DFT (PBEsol) gives Ba₆Ni₂S₇O [C2, #5] a V/N of 26 Å³ per atom.